V$_3$Cr$_2$C$_2$N$_3$ (R3m, #160)
functional: MACE-MPA-0 (machine-learned potential)
mean atomic volume: 8.6 Å3/atom

TaSn3S2Se6 (P3m1), at 1.5 GPa
functional: vdW-DF2
density of states N(E) averaged over approximately E$_F$ ± 0.4 eV: 0.218 states/eV per atom

nevskite (BiSe) (P-3m1), +1.5% shear strain between [11-20] and [0001]
functional: DFT-LDA
E$_{strain}$: 0.685 meV atom⁻¹
shear stress component: 0.520 GPa

Cu2HgSnTe4 (Aem2)
functional: SevenNet-l3i5 (machine-learned potential)
Hill shear modulus: 13.94 GPa
Young's modulus (Voigt–Reuss–Hill average): 37.61 GPa
frequency of the highest optical mode at Γ in the computed cell: 169.2 cm⁻¹
energy difference ΔE with respect to the I$\bar{4}$2m ordered configuration: 9.567 meV atom⁻¹
Hill-averaged Poisson ratio: 0.349
longitudinal wave speed c$_L$ in a polycrystal: 3.063 km s⁻¹

Mn2Al (I4/mmm)
functional: WC
remark: doubtful: it includes the strain energy of another functional's geometry
formation energy: -0.29 eV/atom

Ir$_2$ZnAl (P4$_2$/mmc, #131)
functional: GAM
formation energy: -0.59 eV/atom

Mn$_2$Co$_3$Au$_3$ (Pmmm, #47), constrained to the Mn$_2$Pd$_3$Au$_3$ lattice
functional: HISS
remark: doubtful: the cell isn't fully relaxed
calculated E$_{gap}$: 0.00 eV

CrFe2AuN (P4/mmm)
functional: DFT (PBEsol)
mean atomic volume: 11.3 Å3/atom

Mg$_3$CdPbSeTe$_4$ (Cm, #8)
functional: hybrid DFT (HSE06)
calculated E$_g$ (direct): 2.432 eV

CaO$_2$ (I4/mmm, #139), at 8 GPa
functional: DD-RSH-CAM
calculated E$_{gap}$: 6.95 eV

D022 NbNi$_3$, biaxial ε$_∥$ = -0.75%, (001) plane
functional: TM
calculated E$_{gap}$: 0.00 eV

Ti$_3$MoSi$_2$ (P$\bar{3}$m1, #164)
functional: PET-OMat-S (machine-learned potential)
mean atomic volume: 14.9 Å3/atom

CSe$_2$ (P4$_2$/mnm, #136)
functional: r2SCAN+rVV10
unit-cell edge length a: 5.542 Å
c lattice constant: 5.848 Å
crystal density: 3.142 g/cm3
nearest-neighbor distance averaged over all atoms: 1.691 Å

CuAl$_6$ (I4/mmm, #139)
functional: WC
density of states N(E) averaged over approximately E$_F$ ± 0.2 eV: 0.351 states/eV per atom

Sn$_7$C$_7$Si$_2$ (P3m1, #156)
functional: DFT (PBEsol)
density of states N(E) averaged over approximately E$_F$ ± 0.4 eV: 0.260 states/eV per atom

MnPb$_4$ (Fmmm, #69), biaxial ε$_∥$ = +2%, (001) plane
functional: DFT (PBEsol)
remark: not the ground state
maximum site-projected spin moment: 3.476 μB
E$_{strain}$: 7.300 meV atom⁻¹
average in-plane stress (tensile positive): 2.056 GPa